{"formula": "MgAu₃Zn₄", "sg": "#12", "xc": "DFT-HSE06", "calculated band gap [eV]": 0.00}